Computed values

Mg4Ag3Al [P4/mmm] was studied in r2SCAN, where its number of electrons in occupied 4d states per Ag atom equals 9.9, its occupied Ag 4d band centre relative to E_F equals -5.45 eV, its number of electrons in occupied 3p states per Al atom equals 3.1 and its occupied Al 3p band centre relative to E_F equals -3.04 eV.
Cs2BeGeSe4 [Fddd] was studied in r2SCAN+rVV10, where its number of electrons in occupied 5p states per Cs atom equals 6.0, its occupied Cs 5p band centre relative to the VBM equals -8.04 eV, its number of electrons in occupied 4s states per Ge atom equals 1.2, its occupied Ge 4s band centre relative to the VBM equals -9.15 eV, its number of electrons in occupied 4p states per Ge atom equals 2.2 and its number of electrons in occupied 4p states per Se atom equals 4.7.
Within r2SCAN+rVV10, Zr2AtCl5 [Amm2] is found to have a number of electrons in occupied 4d states per Zr atom of 2.5, an occupied Zr 4d band centre relative to the VBM of -4.25 eV, a number of electrons in occupied 6p states per At atom of 5.1, an occupied At 6p band centre relative to the VBM of -3.42 eV, a number of electrons in occupied 3p states per Cl atom of 5.4 and an occupied Cl 3p band centre relative to the VBM of -5.49 eV.
Within r2SCAN+U, YPu3O8 [R-3m] is found to have a number of electrons in occupied 2p states per O atom of 4.7 and an occupied O 2p band centre relative to E_F of -3.03 eV.
Sc2CuAs [P21/m] was studied in r2SCAN, where its number of electrons in occupied 3d states per Sc atom equals 1.9, its occupied Sc 3d band centre relative to E_F equals -1.83 eV, its number of electrons in occupied 3d states per Cu atom equals 9.6, its occupied Cu 3d band centre relative to E_F equals -3.57 eV, its number of electrons in occupied 4s states per As atom equals 1.6 and its occupied As 4s band centre relative to E_F equals -11.84 eV.
Within r2SCAN+rVV10, Ba2Au2BiSb [P-6m2] is found to have a number of electrons in occupied 5p states per Ba atom of 6.0, an occupied Ba 5p band centre relative to E_F of -14.19 eV, a number of electrons in occupied 5d states per Au atom of 9.8, an occupied Au 5d band centre relative to E_F of -4.91 eV, a number of electrons in occupied 6s states per Bi atom of 1.8 and an occupied Bi 6s band centre relative to E_F of -11.32 eV.
CuIr2Te4 [Fd-3m] was studied in r2SCAN, where its number of electrons in occupied 3d states per Cu atom equals 9.8, its occupied Cu 3d band centre relative to E_F equals -2.79 eV, its number of electrons in occupied 5d states per Ir atom equals 8.1, its occupied Ir 5d band centre relative to E_F equals -2.91 eV, its number of electrons in occupied 5s states per Te atom equals 1.8 and its occupied Te 5s band centre relative to E_F equals -11.99 eV.
Pd4SnSb12 [Im-3] was studied in r2SCAN+rVV10, where its number of electrons in occupied 4d states per Pd atom equals 9.2, its occupied Pd 4d band centre relative to E_F equals -4.18 eV, its number of electrons in occupied 5s states per Sn atom equals 1.9, its occupied Sn 5s band centre relative to E_F equals -6.67 eV, its number of electrons in occupied 5p states per Sn atom equals 2.1 and its occupied Sn 5p band centre relative to E_F equals -2.72 eV.
Within r2SCAN, CaAuInAl [C2/m] is found to have a number of electrons in occupied 3p states per Al atom of 2.6 and an occupied Al 3p band centre relative to E_F of -2.97 eV.
Within r2SCAN, U2Mn3Si5 [P4/mnc] is found to have a number of electrons in occupied 6d states per U atom of 3.1, an occupied U 6d band centre relative to E_F of -3.40 eV, a number of electrons in occupied 5f states per U atom of 3.0, an occupied U 5f band centre relative to E_F of -0.70 eV, a number of electrons in occupied 3d states per Mn atom of 5.9 and an occupied Mn 3d band centre relative to E_F of -2.27 eV.
MoCrSi4 [C2/m] was studied in r2SCAN, where its number of electrons in occupied 4d states per Mo atom equals 5.7, its occupied Mo 4d band centre relative to E_F equals -3.13 eV, its number of electrons in occupied 3d states per Cr atom equals 5.6, its occupied Cr 3d band centre relative to E_F equals -2.23 eV, its number of electrons in occupied 3p states per Si atom equals 2.7 and its occupied Si 3p band centre relative to E_F equals -4.99 eV.
Within r2SCAN, Ba3Tm2ReO9 [P-3m1] is found to have a number of electrons in occupied 5p states per Ba atom of 5.9, an occupied Ba 5p band centre relative to E_F of -12.94 eV, a number of electrons in occupied 5d states per Tm atom of 1.3, an occupied Tm 5d band centre relative to E_F of -4.02 eV, a number of electrons in occupied 5d states per Re atom of 4.0 and an occupied Re 5d band centre relative to E_F of -6.32 eV.